When neutral Va_Co (site 2 of 5) in LaHfCo10 in Pmmm, No. 47 (supercell size: 24 atoms) is calculated with PBEsol+DMFT, the maximum dynamically screened moment of a d shell in the paramagnetic state is 0.928 μ_B and the largest equal-time local magnetic moment of any d shell is 1.661 μ_B.
When Sc2Ti2Sn2O in I4/mmm, No. 139 is calculated with PBEsol+DMFT, the maximum dynamically screened moment of a d shell in the paramagnetic state is 0.366 μ_B, the largest equal-time local magnetic moment of any d shell is 1.654 μ_B and the effective mass enhancement is 1.247.
When MnCo5Ge3 in P63/mcm, No. 193 is calculated with PBEsol+DMFT (remark: not the ground state), the maximum dynamically screened moment of a d shell in the paramagnetic state is 3.135 μ_B and the largest equal-time local magnetic moment of any d shell is 3.368 μ_B.
When Ba3MgFe2O9 in P-3m1, No. 164 is calculated with PBEsol+DMFT, the maximum dynamically screened moment of a d shell in the paramagnetic state is 2.891 μ_B and the largest equal-time local magnetic moment of any d shell is 3.156 μ_B.